| Compound | System | Theory | Remark | Result |
|---|---|---|---|---|
| Si–C bond-breaking reaction of SiF3-C(SiH3)3 (a cluster modeling SiC or SiCO) with HF2⁻ in water | 3 extra explicit H2O, [etchant] = 1 M, associative pathway | LC-ωPBE-D3(BJ)/SMD//B3LYP-D4 | this method missed its lab check; the change with temperature is unreliable; rough, as its top isn't a saddle | log10 of the Eyring rate per bond in s⁻¹ (80 °C, 1 mol/L of etchant) -3.7 |
| aqueous oxidation of the Si-H bond of Si(OSiH3)2(SiH3)-H (a cluster model of silicon's native oxide) by H2O2 with HF | 3 additional explicit water molecules, 1 M preassociated etchant, stepwise oxidation | r²SCAN-D4/SMD//B3LYP-D4 | this method missed its lab check; the change with temperature is unreliable | log10 of the Eyring rate per bond in s⁻¹ (80 °C, 1 mol/L of preassociated etchant) -0.2 |
| the aqueous cleavage of the Si-O bond of Si(OSiH3)F2-OSiH3 (a cluster model of SiO2) by F⁻ | 6 further explicit waters, etchant at 1 mol/L, associative path | ωB97M-V/C-PCM//B3LYP-D4 | this method missed its lab check; the change with temperature is unreliable | log10 of the Eyring rate per bond in s⁻¹ (80 °C, 1 mol/L of etchant) 5.4 |
| aqueous reaction Ga(OH)2(H2O)-OSi(OH)3 + HF (Ga–O cleavage, Ga silicate cluster model) | 1 M etchant, 3 more waters treated explicitly, bond from the metal to the incoming group forms first | PBE0-D3(BJ)/SMD//B3LYP-D4 | this method missed its lab check; the change with temperature is unreliable; the metal has fewer neighbors than in many solids, so may react far more easily than its film; the metal may hold too few waters; ωB97M-V's barriers on metals are below measured ones; forms with a further bridge, which can be much lower, were left out | log10 of the Eyring rate per bond in s⁻¹ (80 °C, 1 mol/L of etchant) 7.4 |
| the aqueous cleavage of the Hf-O bond of Hf(OH)3-OZr(OH)3 (a cluster model of doped or mixed HfO2) by HF with H3O⁺ | 3 further explicit waters, etchant at 1 mol/L, its parts already together, a path on which the metal first binds the new group | ωB97M-V/C-PCM//B3LYP-D4 | this method missed its lab check; the change with temperature is unreliable; the metal has fewer neighbors than in many solids, so may react far more easily than its film; the metal may hold too few waters; ωB97M-V's barriers on metals are below measured ones; forms with a further bridge, which can be much lower, were left out | log10 of the Eyring rate per bond in s⁻¹ (80 °C, 1 mol/L of preassociated etchant) 4.4 |
| the aqueous cleavage of the Si-O bond of Si(OSiH3)(OH)2-OSiH3 (a cluster model of SiO2) by F⁻ | 6 further explicit waters, etchant at 1 mol/L, associative path | r²SCAN-D4/SMD//B3LYP-D4 | this method missed its lab check; the change with temperature is unreliable | log10 of the Eyring rate per bond in s⁻¹ (80 °C, 1 mol/L of etchant) 3.7 |
| Si-C bond rupture in the Si(OH)3-C6H5 model cluster by acid hydrolysis with H3O⁺(aq), representing a pristine or plasma-processed low-k film | direct mechanism with no adduct intermediate, 3 additional explicit waters, etchant concentration 1 mol/L | ωB97M-V/C-PCM//B3LYP-D4 | this method missed its lab check; the change with temperature is unreliable; probably too high, as the hydronium must stay beside the bond | log10 of the Eyring rate per bond in s⁻¹ (80 °C, 1 mol/L of etchant) -7.6; log10 of the Eyring rate per bond in s⁻¹ (160 °C, 1 mol/L of etchant) -5.7 |
| the aqueous oxidation of the Si-Si bond of Si(SiH3)2F-SiH3 (a cluster model of silicon) by H2O2 with F⁻ | 3 further explicit waters, etchant at 1 mol/L, its parts already together, multistep oxidation | r²SCAN-D4/SMD//B3LYP-D4 | this method missed its lab check; the change with temperature is unreliable | log10 of the Eyring rate per bond in s⁻¹ (80 °C, 1 mol/L of preassociated etchant) 8.1 |
| NH3-assisted hydrolysis of the Si–Si bond in the silicon cluster model SiHF2-SiH3 in aqueous solution | 3 extra explicit H2O, [etchant] = 1 M, associative pathway | LC-ωPBE-D3(BJ)/SMD//B3LYP-D4 | this method missed its lab check; the change with temperature is unreliable | log10 of the Eyring rate per bond in s⁻¹ (80 °C, 1 mol/L of etchant) 2.5 |
| the aqueous cleavage of the Al-N bond of Al(OH)2(H2O)-NHAl(OH)2(H2O) (a cluster model of AlN) by water (helped by NH3) | 3 further explicit waters, etchant at 1 mol/L, hydrolysis | ωB97M-V/C-PCM//B3LYP-D4 | this method missed its lab check; the change with temperature is unreliable; the metal has fewer neighbors than in many solids, so may react far more easily than its film; the metal may hold too few waters; ωB97M-V's barriers on metals are below measured ones; forms with a further bridge, which can be much lower, were left out | log10 of the Eyring rate per bond in s⁻¹ (80 °C, 1 mol/L of etchant) 7.4 |
| aqueous Si-N scission with OH⁻ as the etching species (SiF3-NHSi(CH3)3 cluster for SiCN) | 3 extra explicit H2O, [etchant] = 1 M, associative pathway | r²SCAN-D4/SMD//B3LYP-D4 | this method missed its lab check; the change with temperature is unreliable; another path, with a much lower barrier, may be taken instead; ωB97M-V's Si-N barriers are far below those from measured etch rates | log10 of the Eyring rate per bond in s⁻¹ (80 °C, 1 mol/L of etchant) 6.9 |
| cleavage of the Ge–O bond by aqueous F⁻ in the GeH2(SiH3)-OH cluster model of SiGe | 3 extra explicit H2O, [etchant] = 1 M, associative pathway | ωB97M-V/SMD//B3LYP-D4 | this method missed its lab check; the change with temperature is unreliable; rough, as its top isn't a saddle | log10 of the Eyring rate per bond in s⁻¹ (80 °C, 1 mol/L of etchant) -1.4 |
| the aqueous cleavage of the Mo-O bond of MoO2(OH)-OMoO2OH (a cluster model of MoO3) by HBr | 3 further explicit waters, etchant at 1 mol/L, its parts already together, a path on which the metal first binds the new group | LC-ωPBE-D3(BJ)/SMD//B3LYP-D4 | this method missed its lab check; the vibrations don't confirm a saddle; the metal has fewer neighbors than in many solids, so may react far more easily than its film; the metal may hold too few waters; ωB97M-V's barriers on metals are below measured ones; forms with a further bridge, which can be much lower, were left out | log10 of the Eyring rate per bond in s⁻¹ (25 °C, 1 mol/L of preassociated etchant) 4.6 |
| H3PO4-aided aqueous reaction of water with the SiO2 model cluster Si(OH)3-OSi(OH)F2 that breaks the Si–O bond | 3 extra explicit H2O, [etchant] = 1 M, associative pathway | ωB97M-V/C-PCM//B3LYP-D4 | this method missed its lab check; the change with temperature is unreliable | log10 of the Eyring rate per bond in s⁻¹ (80 °C, 1 mol/L of etchant) -0.2; log10 of the Eyring rate per bond in s⁻¹ (160 °C, 1 mol/L of etchant) -0.2 |